Compound  Space group  Case  Theory  Result
Si2CGe  R3m  uniaxial [0001] strain of +3%, laterally clamped  DFT (LDA)  computed band gap 0.0 eV
SrHfO3  R3m  at the lattice parameters of SrTiO3  DFT-PBEsol  lowest optical phonon at the zone centre (negative if imaginary) -111.7 cm⁻¹; mean electronic relative permittivity 4.471; long-wavelength refractive index (mean over directions) 2.115; birefringence (extraordinary less ordinary index) -0.004